DFT results

When RbC<sub>8</sub> (space group P6/mmm, No. 191) ((0001)-plane biaxial strain: -1%) is calculated with PBE, the average volume per atom is 14 A^3/atom. When ordered Ge<sub>0.125</sub>Si<sub>0.875</sub> (space group Cm, No. 8) (constrained to the SnSi<sub>7</sub> lattice) is calculated with PBEsol, the hole conductivity effective mass (directional harmonic mean) is 0.188 m₀. When δ′-Ti2N (space group I41/amd) is calculated with PBE, the average DOS within approximately ±0.2 eV of the Fermi level is 0.424 states/eV per atom. We ran PBEsol+D3 on low quartz (SiO<sub>2</sub>) and found that its energy relative to the P41212 phase is -22.05 meV/atom.